Simulation summary

r²SCAN+rVV10 predicts that a cluster of 6 Al atoms on α-cristobalite SiO2(101) terminated by 2.4 OSi(CH3)3 and 2.4 OH groups per square nanometer (without surface reaction) (remark: this method missed its lab check; may include a change of the surface itself; an atom lies within the surface; rests on an intact structure that is metastable against reacting with the surface; the flat form isn't level) has an E(heaped or upright) − E(flat-lying) of -1.07 eV. rev-vdW-DF2 predicts that an ordered monolayer of the carboxylic acid C5H10O2 (R-COOH → RCOO* + H*, R = butyl, H* on a surface anion) on unfunctionalized Cu2O(111) (4.84 × 10¹⁴ molecules/cm², 3 per cell) (remark: this kind of calculation missed its lab check; a non-stoichiometric surface may be more stable; not every molecule is bonded to the surface; protons moved, so the layer isn't quite the equation's product; includes a rearrangement of the surface) has a monolayer thickness (top atom of the uncoated surface to top atom of the molecules, excluding H) of 6.3 Å. rev-vdW-DF2 gives inward hopping of P at the Ir (100) facet (1.7 P/nm², most stable site at depth ≤ 2.15 Å → most stable site at 2.15–4.3 Å depth) (remark: not checked against measurements; the real surface reconstructs, unlike this one; a host atom moved far off its site; the saddle leads to a state with a displaced host atom) an attempt frequency at 300 °C of 4.5e+12 s⁻¹. ωB97M-V/SMD//B3LYP-D4 gives the second transition state of Si-O bond rupture in the wet etching of SiO2 by aqueous HF2⁻ (cluster model Si(OH)2F-OSi(OH)3) (no further explicit waters, etchant at 1 mol/L, associative path; at this point: Si-O breaks and H transfer) a Si(central)–O(leaving) Wiberg index of 0.25, an IAO atomic charge at the Si centre of 1.99 e and an IAO charge on the leaving O of -0.95 e.